DFT results

orthorhombic CaGaRhY (Amm2, orthorhombic), (010)-oriented surface, 4.0 Å thick film; HSE; calculated band gap: 0.00 eV
hexagonal HfSiTi (P$\bar{6}$2m, hexagonal), (10$\bar{1}$0)-oriented surface, 18.0 Å thick film; WC; density of states within about 0.2 eV of the Fermi level: 0.785 states/eV per atom
ScOCl (Pmmn), sheet, 3 layers; HISS; calculated smallest direct gap: 6.886 eV
orthorhombic Ag$_4$Pd$_3$ (Immm, orthorhombic), (100)-oriented surface, 7.0 Å thick film; vdW-DF3-opt1 (remark: doubtful: it includes the strain energy of another functional's geometry); surface energy: 1.57 J/m2
cubic Cu$_3$Sb$_4$Y$_3$ (I$\bar{4}$3d, cubic), Sb-site S, sublattice concentration 1/16; r²SCAN (remark: doubtful); substitution energy: -0.10 eV
monoclinic Ba$_2$InSbSe$_5$ (P2$_1$, monoclinic), Se-site Br (next to 1 In and 2 Sb), sublattice concentration 1/20; GGA-PBEsol; calculated widest gap near the Fermi level: 0.664 eV; calculated gap between filled and empty levels: 0.000 eV; vs lab value: undoped Ba2InSbSe5 (orthorhombic): band gap 1.92 eV
monoclinic N$_4$Sc$_2$SnZn (Pm, monoclinic); GGA-PBEsol; volume: 13.8 Å³/atom
Y2Sc2CSb2 (I4/mmm); r²SCAN+SOC; density of states within about 0.4 eV of the Fermi level: 0.701 states/eV per atom
tetragonal B$_2$Fe$_3$ (P4/mbm, tetragonal), (101)-oriented surface, 7.5 Å thick film; HSE (remark: doubtful); work function: 4.18 eV
tetragonal Co$_3$MoTi$_4$ (P4/mmm, tetragonal), Ti-site Zr (next to 4 Co, 4 Mo and 6 Ti), sublattice concentration 1/16; r²SCAN+rVV10; density of states within about 0.4 eV of the Fermi level: 0.948 states/eV per atom
tetragonal IrRh$_2$ (I4$_1$/amd, tetragonal), (001)-oriented surface, 17.1 Å thick film; r²SCAN; surface energy: 3.00 J/m2
trigonal La$_2$Sr (P$\bar{3}$m1, trigonal), (10$\bar{1}$0)-oriented surface, 16.4 Å thick film; r²SCAN+SOC; density of states within about 0.2 eV of the Fermi level: 1.434 states/eV per atom